DFT results

r²SCAN+rVV10 predicts that the reaction Si-O + H2 → Si-H + H-O of one molecule with one Si-O bond in amorphous SiO2 (densified) (a single typical 1.62 Å bond between the attacked Si (bound to 4 O) and the leaving O (bound to 2 Si, bond angle 137°)) (remark: not checked against measurements; the glass is a bond-switching model) has a ΔE(free molecule + empty glass → pre-reaction complex) of 0.40 eV.